{"formula": "the gas-phase dissociation HfHF → HfH + F", "xc": "ωB97M-V//ωB97X-D3(BJ)", "remark": "not checked against measurements; spin-contaminated", "D_0 [eV]": 6.75}
{"formula": "gas-phase dissociation La(tBu)Cl2 → La(tBu)Cl + Cl", "xc": "B2GP-PLYP-D3(BJ)//ωB97X-D3(BJ)", "remark": "not checked against measurements", "D_0 [eV]": 5.38}
{"formula": "the gas-phase dissociation ZnI2 → ZnI + I", "xc": "B2GP-PLYP-D3(BJ)//ωB97X-D3(BJ)", "remark": "not checked against measurements", "D_0 [eV]": 3.16}
{"formula": "gas-phase dissociation MoCl5(SMe2) → MoCl5 + Me2S", "xc": "r2SCAN-D4//ωB97X-D3(BJ)", "remark": "not checked against measurements", "D_0 [eV]": 0.86}
{"formula": "the gas-phase dissociation CuCl(CNMe) → CuCl + CNMe", "case": "CNMe: methyl isocyanide", "xc": "ωB97M-V//ωB97X-D3(BJ)", "remark": "not checked against measurements", "D_0 [eV]": 2.12}
{"formula": "gas-phase dissociation InMeF → InMe + F", "xc": "CCSD(T)//ωB97X-D3(BJ)", "remark": "not checked against measurements", "D_0 [eV]": 3.61}
{"formula": "dissociation of gaseous HfCl(NH2) into HfCl and NH2", "xc": "r2SCAN-D4//ωB97X-D3(BJ)", "remark": "not checked against measurements; the spin-orbit correction may lower a closed shell slightly too much", "D_0 [eV]": 4.55}
{"formula": "splitting of a free ZrF4(C2H4) molecule into neutral ZrF3(C2H4) and F fragments", "xc": "PBE0-D3(BJ)//ωB97X-D3(BJ)", "remark": "not checked against measurements", "D_0 [eV]": 5.71}
{"formula": "the gas-phase dissociation GeH2(NCMe) → GeH(NCMe) + H", "case": "NCMe: acetonitrile", "xc": "CCSD(T)//ωB97X-D3(BJ)", "remark": "not checked against measurements", "D_0 [eV]": 2.95}
{"formula": "splitting of a free CF3SH molecule into neutral CF3S and H fragments", "case": "parent molecule: trifluoromethanethiol", "xc": "PBE0-D3(BJ)//ωB97X-D3(BJ)", "remark": "not checked against measurements", "D_0 [eV]": 3.74}
{"formula": "gas-phase YS homolysis to Y and S", "xc": "B2GP-PLYP-D3(BJ)//ωB97X-D3(BJ)", "remark": "not checked against measurements; an atom's spin-orbit lowering may be too small", "D_0 [eV]": 5.42}
{"formula": "the gas-phase dissociation SeMe(vinyl) → SeMe + C2H3", "xc": "r2SCAN-D4//ωB97X-D3(BJ)", "remark": "not checked against measurements", "D_0 [eV]": 2.98}
{"formula": "gas-phase dissociation Ta(NtBu)H → TaH + NtBu", "xc": "ωB97M-V//ωB97X-D3(BJ)", "remark": "not checked against measurements; a ground state's spin is unsure; spin-contaminated; lacks the spin-orbit correction", "D_0 [eV]": 5.97}
{"formula": "gas-phase dissociation TiCp(OH) → Ti(OH) + Cp", "xc": "PBE0-D3(BJ)//ωB97X-D3(BJ)", "remark": "not checked against measurements; a ground state's spin is unsure", "D_0 [eV]": 4.44}
{"formula": "gas-phase dissociation SiH3Ph → SiH2Ph + H", "xc": "r2SCAN-D4//ωB97X-D3(BJ)", "remark": "not checked against measurements", "D_0 [eV]": 3.61}
{"formula": "gas-phase dissociation TiMeCl3 → TiCl3 + CH3", "xc": "B2GP-PLYP-D3(BJ)//ωB97X-D3(BJ)", "remark": "not checked against measurements", "D_0 [eV]": 2.31}